First-principles data

When antipolar orthorhombic (Pbca) ZrO2 with Ca on 6.25% of the cation sites and W on 6.25% of the cation sites (stress-free, one quasi-random Zr28Ca2W2O64 cell) is calculated with HSE06 on r2SCAN+rVV10 geometries (remark: not checked against measurements), the HOMO energy relative to the polar Pca2_1 phase, anion-aligned is -0.07 eV and the E_CBM − E_CBM(polar Pca21 phase), aligned at the anions is -0.10 eV. When Li/Ti co-doped rocksalt GaN with 4.17% Li and 8.33% Ti on the cation sites (0 GPa, Ga₄₂Ti₄Li₂N₄₈ quasirandom supercell, single configuration) is calculated with DFT (LDA) (remark: the same calculation in r2SCAN+rVV10 missed its lab check), the ΔE relative to wurtzite is 670.7 meV per formula unit. We ran r2SCAN+rVV10 on the band of the symmetric Si-C stretch of CH3 bonded to Si (mixed with the symmetric Si-O stretch of O bonded to two Si; 4 modes per cell) on silylated α-cristobalite SiO₂(101) (OSiMe3 coverage 2.4 nm⁻², OH coverage 2.4 nm⁻²) (computational cell 1.6 nm² in area) (remark: one of several forms of this termination; less sure, as it couples to atoms that were held) and found that its contribution of the assigned motion to the band is 71 %. We ran DFT (r2SCAN) on interstitial Mn in GaAl7N8 (Cm) (an ordered alloy) (remark: this charge state isn't settled) and found that its shortest Mn–N bond length, q = +2 is 2.07 Å and its shortest Mn–N bond length, q = -1 is 1.89 Å. We ran hybrid DFT (HSE06) on Co on Sn's site in rutile SnO2 (P42/mnm) (charge 0, spin 1/2, about D2h symmetry, nucleus: Sn with 6 O at 2.06 to 2.07 Å, 5.85 Å from the atom with the most spin, mean of 4 alike) (remark: the isotropic part lacks core polarization) and found that its smallest-magnitude principal value of the ¹¹⁹Sn hyperfine tensor is -2.68 MHz, its principal ¹¹⁹Sn hyperfine coupling constant of intermediate magnitude is -2.71 MHz and its tin-119 hyperfine tensor eigenvalue with the largest absolute value is -2.96 MHz. When an O atom (bonded to 2 In and 1 Ga at 1.86 to 2.09 Å) in amorphous In-Ga-Zn oxide (In:Ga:Zn = 1:2:1) (defect-free, quenched sample 8) is calculated with r2SCAN with semicore states (remark: such values missed their lab check; a learned potential made the glass; the sign means little, as η is near 1), the ¹⁷O QCC (C_Q) is 4.78 MHz. When a surface Al atom (bonded to 3 N; 2.8 Å below the adsorbate-free surface's top heavy atom) beside intact adsorbed BF3 on bare AlN(10-10) (coverage 1.08 per nm²) is calculated with HSE06 ΔSCF on r2SCAN+rVV10 geometries (remark: its lab check passed, but had no case like this; at best metastable, as a reacted form is lower; a bond of the surface opens), the ΔE_B(Al 2p3/2) relative to the substrate line is 1.15 eV. When N on O's site next to Zr on Hf's site in HfO2 (Pca21) (charge 0, spin 1/2, on the O site with 3 Hf at a mean 2.10 Å, about C1 symmetry, nucleus: O with 4 Hf at 2.12 to 2.26 Å, 2.8 Å from the atom with the most spin) is calculated with r2SCAN on HSE06 geometries (remark: the electron may be partly the host's own), the quadrupolar coupling constant χ of oxygen-17 is -1.15 MHz and the spin density integrated over the atom's Voronoi cell is 0.027 electrons. When an O atom (bonded to 3 In and 1 Ga; 3.40 Å from the defect) at an O vacancy with one H 2.9 Å away (charge -1; as H on metal; the missing O was bonded to 3 In; the metals nearest to the vacant site are In at 1.9 Å, In at 1.9 Å, In at 2.0 Å, Zn at 2.9 Å and Ga at 3.5 Å) in a-InGaZnO₄ (cooling rate 3 K/ps) is calculated with DFT (r2SCAN) (remark: such values missed their lab check; a learned potential made the glass; metals trap two of the electrons, and in HSE06 such forms are almost never as stable as charge +1; includes a lasting rearrangement of the glass), the ¹⁷O QCC (C_Q) is -2.50 MHz and the quadrupolar asymmetry parameter η_Q is 0.15. We ran r2SCAN-D4//ωB97X-D3(BJ) on the gas-phase dissociation ScH(OiPr)2 → Sc(OiPr)2 + H (remark: not checked against measurements) and found that its bond dissociation energy D_0 is 2.94 eV. We ran DFT (r2SCAN) on an O atom (bonded to 1 Ga and 3 Zn; 2.87 Å from the defect) at an O vacancy (charge 0; the missing O was bonded to 1 Ga and 3 Zn; nearest metals Ga at 1.4 Å, Zn at 1.7 Å, Zn at 2.0 Å, Zn at 2.3 Å and Zn at 3.4 Å) in a-Ga-Zn-O (cation ratio Ga:Zn = 1:5) (remark: not checked against measurements; a learned potential made the glass; with the core hole its sign may differ) and found that its initial-state ΔBE(O 1s) vs. the O mean in the defect-free film is -0.49 eV and its initial-state O 1s core-level binding energy shift relative to the same atom in the defect-free structure is -0.20 eV. We ran PBEsol with a finer k-mesh on r2SCAN+rVV10 geometries on a shorted capacitor of polar (Pca21) ZrO2 (001) on Ti-ended TiN(111) and under Mo(110) (8 cation planes thick, rock-salt TiN and bcc Mo strained to fit the film, abrupt single-domain model, polarization counted from cubic fluorite, at the bottom electrode) (remark: the same calculation in r2SCAN+rVV10 missed its lab check; a band edge is near the Fermi level in r2SCAN+rVV10, so carriers may spill into the film; electrons in the film probably pin an interface's barrier; includes any change in the interface's bonding) and found that its Φ_n(P away from electrode) − Φ_n(P toward electrode) is 0.53 eV. When the gas-phase dissociative ionization e⁻ + SbCl3(PMe3) → SbCl3 + PMe3⁺ + 2 e⁻ is calculated with ωB97M-V//ωB97X-D3(BJ) (remark: not checked against measurements), the thermodynamic threshold energy at 0 K is 8.35 eV. When an O atom (bonded to 3 Ga; 2.86 Å from the defect) at an O vacancy holding one H (charge +1; as H on metal; the missing O was bonded to 1 Ga and 3 Zn; nearest metals Ga at 1.9 Å, Zn at 2.1 Å, Zn at 2.7 Å, Ga at 2.8 Å and Zn at 3.1 Å) in a-Ga-Zn-O (cation ratio Ga:Zn = 1:1) is calculated with DFT (r2SCAN) (remark: not checked against measurements; a learned potential made the glass; without the cell's charged background, about 0.2 eV higher per unit of positive charge; with the core hole its sign may differ), the initial-state ΔBE(O 1s) vs. the O mean in the defect-free film is 0.79 eV and the initial-state O 1s core-level binding energy shift relative to the same atom in the defect-free structure is -0.01 eV. We ran DFT (r2SCAN) on an O atom (bonded to 2 Ga and 1 Zn; 3.88 Å from the defect) at interstitial H (charge -1; as a hydroxyl; nearest metals Ga at 2.3 Å, Ga at 2.4 Å, Ga at 2.6 Å, Zn at 2.7 Å and Ga at 3.1 Å) in a-Ga-Zn-O (cation ratio Ga:Zn = 5:1) (remark: not checked against measurements; a learned potential made the glass; metals trap two of the electrons; without the cell's charged background, about 0.2 eV higher per unit of positive charge; with the core hole its sign may differ) and found that its initial-state ΔBE(O 1s) vs. the O mean in the defect-free film is -0.14 eV and its initial-state O 1s core-level binding energy shift relative to the same atom in the defect-free structure is -0.05 eV. When the lithium interstitial complexed with a substitutional platinum impurity in Si (silicon) (charge state 0, Cs symmetry, close to C3v) is calculated with DFT (r2SCAN) (remark: the ground state's spin is unsure; may depend on the cell's size and k-points), the interatomic distance d_Li–Si from the defect Li, averaged over 3 adjacent Si atoms is 2.448 Å and the net μ_spin is 1 μB. We ran B3LYP-D4/C-PCM on H₃PO₄-mediated Si–O bond scission in the SiO₂ model cluster SiF₃-OSiH₃ in water (no additional explicit waters, 1 M etchant, associative pathway) (remark: this method missed its lab check) and found that its Gibbs free energy increase at 25 °C between the two points that define the ωB97M-V barrier is 54.1 kJ mol⁻¹. When a Ga atom (bonded to 6 O; to 5 O without the defect; 3.27 Å from the defect) at an O vacancy holding one H (charge -1; as H on metal; the missing O was bonded to 3 Ga; nearest metals Ga at 1.9 Å, Ga at 2.1 Å, Ga at 2.2 Å, Ga at 3.2 Å and Ga at 3.3 Å) in amorphous In-Ga oxide (In:Ga = 1:5) is calculated with HSE06 on r2SCAN geometries (remark: such values missed their lab check; a learned potential made the glass; metals trap two of the electrons, and in HSE06 such forms are almost never as stable as charge +1), the ⁷¹Ga quadrupole coupling C_Q (eQV_zz/h) is -15.0 MHz. We ran r2SCAN+rVV10 on EtSH adsorbed on bare diamond(100), with symmetric dimers (2×1) (associative (non-dissociative) adsorption at 0.99 nm⁻²) (remark: a lower magnetic state wasn't used; at best metastable, as a reacted form is lower in r2SCAN+rVV10) and found that its Q_Bader(adsorbate), net is 0.27 e and its VL shift upon adsorption is -0.95 eV. When the step along [001] on the (110) surface of MoSi₂ (molybdenum disilicide) (C11b structure, unreconstructed, one-layer-high step edge) is calculated with LDA on rescaled PBEsol geometries (remark: the same calculation in r2SCAN+rVV10 missed its lab check), the E_step per unit length (extrapolated to L → ∞ from terrace widths L = 4.5–11.3 Å) is 161.2 meV/Å. We ran PW6B95-D3(BJ)//ωB97X-D3(BJ) on the product complex (PC) for the ligand exchange TaF₅(g) + Ga(CH₃)₃(g) → Ta(CH₃)F₄(g) + Ga(CH₃)₂F(g) (singlet state) (remark: not checked against measurements) and found that its ΔH(298 K) relative to separated reactants is -94.7 kJ mol⁻¹. When wurtzite GaN with 16.7% Fe on the cation sublattice (0 GPa, Ga₄₀Fe₈N₄₈ quasirandom supercell, single configuration) is calculated with r2SCAN+rVV10 (remark: not checked against measurements; an electronic state is unsure), the a-axis lattice constant is 3.187 Å and the c is 5.181 Å. We ran ωB97M-V/SMD//B3LYP-D4 with no outer waters and a literature proton hydration energy on the solution equilibrium [Ce(NO₃)(H₂O)₈]^3+ <=> [Ce(NO₃)(OH)(H₂O)₆]^2+ + H₂O + H^+ (water as solvent) (ligand, in any protonation state: nitrate) (remark: this method missed its lab check; the method's mean absolute error on like measurements is 4.1 log units) and found that its negative base-10 logarithm of the acid dissociation constant at 25 °C is -13.8 and its standard Gibbs free energy of reaction at 25 °C is -78.7 kJ mol⁻¹. We ran hybrid DFT (HSE06) on N replacing O near the interface of an amorphous HfO₂ layer on amorphous InGa₃Zn₂O₈ (at a depth of 1.5 Å in amorphous InGa₃Zn₂O₈ from interface 1, with 2 Ga and 1 Hf nearest neighbors) (remark: one site in one model; a metastable level; the glass itself may hold the carrier; this method missed its lab check; includes rebonding) and found that its vertical CTL (0 → -1) referenced to the VBM of a-InGa₃Zn₂O₈ is 3.45 eV, its relaxation energy after the vertical transition from charge 0 to -1 is 1.44 eV, its vertical CTL (-1 → 0) referenced to the VBM of a-InGa₃Zn₂O₈ is 0.71 eV, its relaxation energy after the vertical transition from charge -1 to 0 is 1.30 eV and its ΔQ (0/-1) is 8.1 amu^½ Å. When a Zn atom (bonded to 4 O at 1.89 to 2.11 Å) in amorphous InGaZnO_x (In/Ga/Zn molar ratio 3/2/1) (no defects, quench #8) is calculated with r2SCAN with semicore states (remark: such values missed their lab check; a learned potential made the glass), the ⁶⁷Zn quadrupole coupling constant (C_Q) is -27.6 MHz. When one impact of a neutral 25 eV Ar atom on GaN(0001), with three Cl for every four top Ga atoms (incident along the normal, aimed at a point 0.1 Å from the highest atom, which is Cl, on a line that passes 0.13 Å from Cl 2.1 Å above the top and 0.40 Å from Ga at the top, slab at 0 K) is calculated with r2SCAN molecular dynamics (remark: not checked against measurements; the total energy wasn't well conserved; one trajectory, not a mean), the kinetic energy of the reflected argon atom is 2.32 eV and the fraction of incident energy retained by the reflected Ar is 9.3 %. When an F atom (in F3S; bonded to S, and to Zr of the surface; F-S 1.86 Å, F-surface Zr 2.29 Å) of reacted SF4 (split into F3S (on O and Zr) and F (on Zr)) on bare monoclinic ZrO2(-111) (coverage 0.75 per nm²) is calculated with HSE06 ΔSCF on r2SCAN+rVV10 geometries (remark: its lab check passed, but had no case like this; other products may be lower), the E_B(F 1s) (adsorbate-free surface E_vac = 0, calibrated to one experimental line) is 690.45 eV. When a surface Ti atom (bonded to 5 O and Cl; 2.7 Å below the adsorbate-free surface's top heavy atom) beside reacted F2 (split into 2 × F (on Ti)) on chlorinated rutile TiO2(110), with 2.6 terminal Cl and 2.6 bridging Cl per nm² (coverage = 0.87/nm2) is calculated with r2SCAN on r2SCAN+rVV10 geometries (remark: other products may be lower; less sure, as electrons probably drifted into a level that the hole pulls down), the final-state partial charge on Ti from Bader analysis, including the charge of the core hole is 2.07 e. We ran r2SCAN with semicore states on an In atom (bonded to 6 O at 2.10 to 2.35 Å) in a-In-Zn-O (cation ratio In:Zn = 1:1) (no defects, quench #5) (remark: such values missed their lab check, which had only other elements; a learned potential made the glass) and found that its indium-115 quadrupolar coupling C_Q is 169 MHz. We ran harmonic transition-state theory on rev-vdW-DF2 on the reaction Ru(Cp)* → Ru(cyclo[CCHCHCHCH])* + H* on Al/Ru-terminated RuAl(110) (remark: this method missed its lab check on barriers) and found that its log10 of the forward rate constant in s⁻¹ at 200 °C is 3.1, its log10 of the forward rate constant in s⁻¹ at 300 °C is 4.7 and its log10 of the forward rate constant in s⁻¹ at 400 °C is 5.9. When cation–anion codoped Pca2₁ ZrO₂ (Al on 3.12% of cation sites, H on 1.56% of anion sites) (zero stress, single Zr₃₁AlO₆₃H SQS, homogeneous polarization switching via Pbcm, O ions crossing the cation planes) is calculated with DFT-PBEsol (remark: the same calculation in r2SCAN+rVV10 missed its lab check; real films switch at far lower fields), the intrinsic coercive field for forward switching, from the steepest slope of the energy path is 14.2 MV/cm and the backward-switching intrinsic E_c, from the steepest gradient of the energy–polarization path is 12.1 MV/cm. We ran HSE06 on r2SCAN geometries on an O atom (bonded to 2 In and 2 Ga; 3.08 Å from the defect) at interstitial H (charge -1; as a hydroxyl; nearest metals Ga at 2.5 Å, Ga at 2.6 Å, In at 2.8 Å, In at 3.0 Å and In at 3.1 Å) in amorphous In-Ga oxide (In:Ga = 1:2) (remark: such values missed their lab check; a learned potential made the glass; metals trap two of the electrons, and in HSE06 such forms are almost never as stable as charge +1; includes a lasting rearrangement of the glass) and found that its ¹⁷O QCC (C_Q) is 1.85 MHz.